DFT results

| Compound | Case | Theory | Remark | Result |
|---|---|---|---|---|
| methylated amorphous SiO$_2$ with 2.8 Si-CH$_3$/nm² and 1.4 OH/nm² (model of SiOCH) | SiH2I2 adsorbed on a full inhibitor layer of (dimethylamino)trimethylsilane (bound by SiMe3(NMe2) + H* → SiC3H9* + C2H7N; 0.7 per nm²), supercell area 1.45 nm², p$_{gas}$ = 10 Pa | transition-state theory on ωB97M-V//r²SCAN+rVV10 | not checked against measurements; one patch of a glass that a learned potential made; the slab may have a lower form; with estimated vibrations | log10 of the equilibrium fractional coverage by the intact molecule, ignoring reactions (400 °C) -9.1 |
| NH$_2$/NH-terminated amorphous Si$_3$N$_4$ (4.3 NH$_2$/nm², 4.3 NH/nm²) | HfCl4 adsorbed on a full inhibitor layer of HCOOH (bound by HCOOH + NH2* → CHO2* + NH3; 4.3 per nm²), supercell area 1.16 nm², p$_{gas}$ = 10 Pa | transition-state theory on ωB97M-V//r²SCAN+rVV10 | not checked against measurements; one patch of a glass that a learned potential made; the slab has a lower form; with estimated vibrations | log10 of the equilibrium fractional coverage by the intact molecule, ignoring reactions (250 °C) 0.0 |